First-principles data

[DFT (r2SCAN)] chalcopyrite lithium selenogallate(110) slab, 8.3 Å film: mean distance to the nearest neighbour = 2.389 Å, distance between the film's outermost nuclei = 6.952 Å, shortest distance between two atoms = 2.256 Å
[DFT-PBEsol] Fe3Ni (Cmmm), (010) surface, 7.8 Å film: mean distance to the nearest neighbour = 2.404 Å, distance between the film's outermost nuclei = 5.891 Å, shortest distance between two atoms = 2.376 Å
[DFT-PBE] delta1-molybdenum mononitride(112̄0) slab, 4.3 Å film: mean distance to the nearest neighbour = 2.090 Å, distance between the film's outermost nuclei = 2.717 Å, shortest distance between two atoms = 2.062 Å
[PBE+D3(BJ)] α-stannous oxide, sheet, 1 layer: mean distance to the nearest neighbour = 2.251 Å, height between the outermost atoms = 2.367 Å, lattice constant a = 3.829 Å
[DFT-PBEsol] metallic lithium (Li), (11-20) film, about 8 Å thick, with Ag for the outermost Li: mean distance to the nearest neighbour = 2.633 Å, height between the outermost atoms = 5.251 Å, distance from a replaced site to the nearest atom of the rest of the film = 2.625 Å
[DFT-PBE] delta-WN (P-6m2), (11-20) surface, 10.0 Å film: mean distance to the nearest neighbour = 2.154 Å, distance between the film's outermost nuclei = 8.474 Å, shortest distance between two atoms = 2.109 Å
[DFT-PBE] TlBi2 (P6/mmm), (11-20) surface, 11.5 Å film: mean distance to the nearest neighbour = 3.231 Å, distance between the film's outermost nuclei = 8.603 Å, shortest distance between two atoms = 3.115 Å
[DFT-PBEsol] tetragonal Co₂Ag(110) slab (#139), 3.8 Å film: mean distance to the nearest neighbour = 2.377 Å, distance between the film's outermost nuclei = 2.068 Å, shortest distance between two atoms = 2.200 Å
[DFT (r2SCAN)] monoclinic VWSi₄(110) slab (#12), 5.9 Å film: mean distance to the nearest neighbour = 2.486 Å, distance between the film's outermost nuclei = 4.618 Å, shortest distance between two atoms = 2.459 Å
[DFT-PBEsol] t-hafnium dioxide (remark: doubtful): mean distance to the nearest neighbour = 2.051 Å, shortest distance between two atoms = 2.051 Å
[DFT-PBE] monoclinic GaAl₃PAs₃(010) slab (#8), 6.0 Å film: mean distance to the nearest neighbour = 2.418 Å, distance between the film's outermost nuclei = 4.528 Å, shortest distance between two atoms = 2.343 Å
[DFT-PBE] α-PbO2-type germanium oxide(001) slab, 4.8 Å film: mean distance to the nearest neighbour = 1.758 Å, distance between the film's outermost nuclei = 4.162 Å, shortest distance between two atoms = 1.751 Å
[DFT-PBEsol] rhombohedral ScZnAlO₄(112̄0) slab (#160), 8.0 Å film: mean distance to the nearest neighbour = 1.889 Å, distance between the film's outermost nuclei = 6.684 Å, shortest distance between two atoms = 1.778 Å
[DFT-PBE] FeSi-type osmium monosilicide(001) slab (#198), 9.6 Å film: mean distance to the nearest neighbour = 2.382 Å, distance between the film's outermost nuclei = 8.314 Å, shortest distance between two atoms = 2.302 Å
[DFT-PBEsol] SnGe4Te5 (Cm), (010) surface, 8.4 Å film: mean distance to the nearest neighbour = 2.797 Å, distance between the film's outermost nuclei = 6.671 Å, shortest distance between two atoms = 2.771 Å
[DFT-PBEsol] vacancy-ordered double perovskite cesium hexachlorostannate(IV), (110) surface plane, 11.0 Å film: mean distance to the nearest neighbour = 2.692 Å, distance between the film's outermost nuclei = 10.69 Å, shortest distance between two atoms = 2.421 Å
[DFT-PBE] FeB (Cmcm), (001) surface, 7.4 Å film: mean distance to the nearest neighbour = 1.940 Å, distance between the film's outermost nuclei = 5.808 Å, shortest distance between two atoms = 1.777 Å
[DFT-PBEsol] aluminium oxide (Al₂O₃), (100) film, about 12 Å thick, with Ga for the outermost Al: mean distance to the nearest neighbour = 1.798 Å, height between the outermost atoms = 9.780 Å, distance from a replaced site to the nearest atom of the rest of the film = 1.916 Å
[PBE+D3(BJ)] trigonal vanadium disulfide (VS₂) (#164), sheet, 3 layers: mean distance to the nearest neighbour = 2.331 Å, height between the outermost atoms = 14.20 Å, mean spacing of the layers = 5.620 Å
[PBE+D3(BJ)] monoclinic WMo₂S₆ (#8), sheet, 1 layer: mean distance to the nearest neighbour = 2.403 Å, height between the outermost atoms = 3.142 Å, lattice constant a = 3.155 Å, lattice constant b = 16.39 Å
[DFT-PBEsol] monoclinic Ge₂NPO(010) slab (#9), 6.2 Å film: mean distance to the nearest neighbour = 1.913 Å, distance between the film's outermost nuclei = 4.796 Å, shortest distance between two atoms = 1.796 Å
[DFT-PBEsol] wurtzite aluminum antimonide(101̄0) slab, 3.8 Å film: mean distance to the nearest neighbour = 2.630 Å, distance between the film's outermost nuclei = 1.993 Å, shortest distance between two atoms = 2.630 Å
[DFT-PBE] Co (Fm-3m), (110) surface, 7.5 Å film: mean distance to the nearest neighbour = 2.376 Å, distance between the film's outermost nuclei = 5.953 Å, shortest distance between two atoms = 2.363 Å
[DFT-PBE] wurtzite cadmium(II) sulfide(112̄0) slab, 8.4 Å film: mean distance to the nearest neighbour = 2.497 Å, distance between the film's outermost nuclei = 6.587 Å, shortest distance between two atoms = 2.468 Å